- ordered Cs$_{0.5}$Li$_{0.5}$Br(100) in P4/nmm, film thickness 7.8 Å: PBE mean distance to the nearest neighbour 2.817 Å, distance between the film's outermost nuclei 5.393 Å, shortest distance between two atoms 2.439 Å
- TiSi$_5$C$_6$ in P3m1, Sc$_{\mathrm{Ti}}$ defect, 1-in-4 replacement: HSE06 calculated widest gap near the Fermi level 1.260 eV, calculated gap between filled and empty levels 0.319 eV, net spin moment of the cell 1 μB, largest spin moment on one atom 0.300 μB
- ordered Mg$_{0.5}$Zn$_{0.5}$Se(10$\bar{1}$0) in P6$_3$mc, film thickness 3.6 Å: CHGNet 0.3.0 (machine-learned potential) surface energy 0.2 J/m2
- Ge$_2$Si$_5$ in Cm, As$_{\mathrm{Ge}}$ defect (site 3 of 4), 25% As-doped: PBE calculated widest gap near the Fermi level 0.247 eV, calculated gap between filled and empty levels 0.000 eV